Computed values

Task: estimate the r²SCAN result for HfVO3 (R-3).
Answer: density 7.86 g/cm³, energy above competing phases 86 meV/atom and cohesive energy 7.01 eV/atom

Q: What does r²SCAN give for Zr23O4N28 (C2/m)?
A: The static permittivity that screens a point charge is 56.2.

Task: estimate the r²SCAN result for Be4Si4SbAs7 (P1).
Answer: volume 19.6 Å³/atom

Q: What does r²SCAN give for MgPdTeO6 (P312)?
A: The energy of formation is -1.34 eV/atom.

Task: estimate the r2SCAN+rVV10 result for Zr3Pb2B4 (P-3m1).
Answer: density 8.83 g/cm³, energy above competing phases 83 meV/atom, cohesive energy 6.21 eV/atom and states at Fermi level 0.26 per eV per atom

Q: What does r²SCAN give for cesium graphite (Fddd)?
A: The shear modulus is 71 GPa and the Young's modulus is 173 GPa.

Task: estimate the r2SCAN+rVV10 result for In3SeS4 (Cm).
Answer: volume 24.9 Å³/atom

Q: What does r2SCAN+rVV10 give for Sr2CaF6 (101) (Immm)?
A: The surface energy is 0.53 J/m2.

Q: What does r2SCAN+rVV10 give for Pb8Tb18ZnI18 (P-3m1)?
A: The energy of formation is -1.22 eV/atom.

Task: estimate the r2SCAN+rVV10 result for Rb2HgI2Cl2 (11-2) (P2_1/m).
Answer: surface energy 0.21 J/m2

Task: estimate the DD-r2SCANH with spin-orbit coupling result for SiPSe (P21/c).
Answer: calculated band gap 2.84 eV

Q: What does r²SCAN give for Hf2Si2AsTe (Pmna)?
A: The shear modulus is 72 GPa and the Young's modulus is 176 GPa.

Q: What does r2SCAN+rVV10 give for Sr2AlO3Cl (P4/nmm)?
A: The net moment is 0.00 μB/atom.

Q: What does r²SCAN give for the (10-1) surface of Cs15CuPd8I16Cl32 (Cm)?
A: The surface energy is 0.12 J/m2.

Q: What does HSE06 give for EuZn7Ni8(CN)32 (C2)?
A: The calculated band gap is 2.05 eV.

Q: What does r²SCAN give for Y9C3O2NF6 (P1)?
A: The energy of formation is -2.71 eV/atom.

Task: estimate the the study of a defect (r2SCAN, against HSE06's band edges, with one trapped carrier's self-interaction removed) result for a P_S center in Ag3Al5S9 (P1).
Answer: defect's formation energy in mid-gap, under the growth that favours it -0.39 eV

Q: What does r²SCAN give for LaAgBi10Ta4O28 (01-1) (P1)?
A: The surface energy is 0.67 J/m2.

Task: estimate the HSE06 result for Rb17Na6InAl8F48 (R3m).
Answer: calculated band gap with spin-orbit coupling 6.27 eV

Task: estimate the r²SCAN result for YPdAu (110) (I4mm).
Answer: work function 3.44 eV

Q: What does r²SCAN give for Lu6Os7Ga16 (Fm-3m)?
A: The volume is 16.8 Å³/atom.

Task: estimate the r²SCAN result for the (01-12) surface of Pb3ZnTi4O12 (R3).
Answer: surface energy 0.87 J/m2

Q: What does r2SCAN+rVV10 give for Cu2TaPtTe4 (Fmm2)?
A: The volume is 26.1 Å³/atom.

Q: What does r2SCAN+U give for Ba3HgMn2(SO4)6 (P312)?
A: The energy of formation is -2.07 eV/atom.